Calculated properties

HISS+SOC gives triclinic TiRhPtCu [P-1, no. 2] a cell volume per atom of 13.6 A^3/atom.
r2SCANh gives monoclinic Mg2Zn4S5Te [Cm, no. 8] a calculated energy band gap of 2.12 eV.
r2SCAN meta-GGA gives zinc on the aluminum site (Zn_Al) in beta-Mn-type Mo3Al2C (1/16 substitution) (remark: doubtful: the cells may differ in a second way, such as a distortion that only some of them made, so their differences needn't come from the stated change) a DOS near EF (about ±0.4 eV) of 0.597 states/eV per atom.
r2SCAN meta-GGA gives the (100) facet of tetragonal Ti2Ag [I4/mmm, no. 139] (4.4 Å thin film) a mean nearest-neighbour distance of 2.675 Å, a height difference between the highest and lowest nuclei in the film of 3.474 Å and a shortest interatomic distance of 2.473 Å.
HISS predicts that the (001) surface of CuPSe [Pnma] (8.0 Å film) has a work function Φ of 5.60 eV.
r2SCAN+SOC gives Si substituting for In (site 1 of 3) in In5Sn3 [P4/mmm] (1 in 20) a DOS near EF (about ±0.4 eV) of 0.461 states/eV per atom.
BLYP predicts that the (110) facet of tetragonal MgHfZrZn [P4mm, no. 99] (10.9 Å thin film) has a DOS near EF (about ±0.2 eV) of 0.974 states/eV per atom.
r2SCAN+rVV10 gives monoclinic MnPSe4 [C2/m, no. 12] a calculated energy band gap of 0.00 eV.